GW (G₀W₀@PBE) run on hexagonal Al2 S1 Se1 in P-6m2, +0.75% (0001) biaxial strain finished: computed minimum direct band gap = 3.391 eV
HSE03 run on monoclinic Al1 As6 In7 P2 in Pm, 4 GPa finished: computed minimum direct band gap = 0.894 eV